According to LAK on r²SCAN geometries, a Ga atom (bonded to 5 O at 1.92 to 2.01 Å) in amorphous phase of InGaZnO4 (3 K/ps quench) (defect-free, quenched sample 2) (remark: such values missed their lab check; a learned potential made the glass) has a ⁷¹Ga quadrupolar coupling constant C_Q of 29.5 MHz.